compound & space group & method & remark & result \\
\hline
rubidium hydrosulfide (RbSH) & P21/m, #11 & r2SCAN+rVV10 & - & elastic stiffness constant C11 20.2 GPa; elastic stiffness constant C12 19.6 GPa; elastic stiffness constant C13 5.0 GPa; elastic stiffness constant C22 28.2 GPa; elastic stiffness constant C23 5.0 GPa; elastic stiffness constant C33 37.1 GPa \\
LiEuB3S6 & Cc & r²SCAN & - & enthalpy of formation -1.0 eV/atom \\
V2NiPd & P4/mmm, #123 & r²SCAN & With all its spins parallel, the crystal lies 33 meV per spin above this order in r2SCAN, which is far less than in the model. So its spins don't follow the model, and none of these values can be relied on & ⟨μ_spin(V)⟩ including induced moments 1.8 μB \\
CsTiSn2Cl8 & P-1, #2 & r2SCAN+U+rVV10 shifted to the HSE06 gap & - & refractive index for 589 nm light polarised at an angle of 47° to the a-axis 1.93; n(589 nm) at 41° from c 1.96; principal refractive index at 589 nm (48° from b) 2.07 \\
ytterbium (Yb) & Im-3m, #229 & r²SCAN & - & unscreened Drude ħω_p 2.93 eV; lowest plasmon energy 8.29 eV; LSPR quality factor −ε′/ε″ (λ = 633 nm) 0.35; αs (opaque sample) 37 %; luminous transmittance of a 10 nm thick film 27 %; average interband dielectric loss factor ε″ over the 800–2500 nm band 37 \\
ScTa2Co9 & R-3m, #166 & r²SCAN & - & magnitude of e²qQ/h at the Ta site 1294 MHz; maximum tantalum nuclear quadrupole resonance (NQR) frequency 277 MHz \\
iron platinum (FePt) & I41/amd, #141 & r²SCAN & - & DOS(EF) (with SOC) 0.72 per eV per atom; E_coh (SOC) 5.14 eV/atom \\
C19H15NOS2 & P21, #4 & r2SCAN+rVV10 & - & effective mass of electrons 4.40 mₑ \\
Ba2TeSe3 & Immm & r2SCAN+rVV10 & - & spectral position of the reflectivity minimum 440 nm; R at the reflectance dip 27 % \\
K2Cd2TeO6 & C2/m & r²SCAN & - & elastic stiffness constant C46 2.0 GPa \\
Ba7Nb(BO3)6 & R-3, #148 & r²SCAN & - & K0 64 GPa \\
SrRu2Ge3 & Cmcm & r²SCAN & - & abs. cross section per particle volume (small sphere in water, 400–700 nm) 20 μm²/μm³; abs. cross section per particle volume (small sphere in water, 700–1350 nm) 7.3 μm²/μm³ \\